DFT results

According to DFT (r2SCAN), Cu3MoO5(SO4) in Pnma has a net magnetic moment of 0.0 μB/atom.